DFT results

[DFT (PBE)] BaMgSe2 in R-3m, at 4 GPa: volume = 26.3 Å³ per atom
[DFT (PBE)] rhombohedral ordered Ga0.5InAl0.5O3 in R3: hole mass (harmonic mean over directions) = 1.898 m_e
[DFT (PBEsol)] monoclinic ordered Ba0.5Ca0.5Sb2 in Pm, (100) plane strained biaxially by -3%: longest distance from Sb to its first shell of neighbours = 3.554 Å, strain normal to the (100) plane = 3.168 %
[DFT (PBE)] PrAlSn in I41md, -1.5% biaxial strain in the (001) plane: strain normal to the (001) plane = 1.095 %
[DFT (PBE)] rhombohedral ordered Mg0.2Zn0.8O in R-3m (remark: doubtful): mean electronic relative permittivity = 4.912, long-wavelength refractive index (mean over directions) = 2.216
[revTPSS] rhombohedral Cd1 Pb1 S1 Se1 in R3m: energy of formation = -0.53 eV per atom
[EAM (force field)] tetragonal Fe4 Ni3 Pt1 in I4/mmm: volume = 11.4 Å³ per atom
[DFT (PBE)] Cs2TeSe2 in Cmc21, +0.8% uniaxial strain along [010]: volume = 41.3 Å³ per atom
[PET-MAD-S 1.6+D3(BJ) (machine-learned potential)] rhombohedral Al2 N7 Sc3 Y2 in R3m: elastic constant C44 = 152.4 GPa, Poisson's ratio (Hill average) = 0.205, longitudinal speed of sound in a polycrystal = 8.853 km/s, transverse speed of sound in a polycrystal = 5.392 km/s, elastic Debye temperature = 792.6 K
[DFT (r2SCAN)] trigonal Cr3 Mo4 N8 Ti1 in P3m1: lattice constant a = 2.807 Å, lattice constant c = 21.77 Å, density = 7.821 g/cm³, mean distance to the nearest neighbour = 2.093 Å, shortest distance from N to its first shell of neighbours = 2.028 Å, longest distance from N to its first shell of neighbours = 2.211 Å
[SevenNet-0 (machine-learned potential)] Au4InSb in F-43m, at 6 GPa: volume = 20.1 Å³ per atom
[DFT (PBEsol)] monoclinic Cu2 Na2 O6 Te1 in C2/m, under uniaxial strain of +1% in the [001] direction (remark: doubtful): hole mass (harmonic mean over directions) = 4.949 m_e